Simulation summary

We ran scalar-relativistic ωB97M-V on an isolated H⁰–Fe⁰ atom pair (most stable electronic state found, E = 0 for the dissociated atoms) (remark: not checked against measurements) and found that its interatomic potential at 0.05 Å is 5224.6 eV, its interatomic potential at 0.07 Å is 3309.6 eV, its interatomic potential at 0.1 Å is 1961.6 eV, its interatomic potential at 0.125 Å is 1385.5 eV, its interatomic potential at 0.15 Å is 1029.2 eV and its interatomic potential at 0.2 Å is 618.9 eV. When an isolated As⁰–Xe⁰ atom pair (most stable electronic state found, E = 0 for the dissociated atoms) is calculated with scalar-relativistic r2SCAN (remark: not checked against measurements), the interatomic potential at 1.3 Å is 68.25 eV, the interatomic potential at 1.4 Å is 47.42 eV, the interatomic potential at 1.5 Å is 32.92 eV, the interatomic potential at 1.6 Å is 22.81 eV, the interatomic potential at 1.8 Å is 10.96 eV and the interatomic potential at 2 Å is 5.393 eV.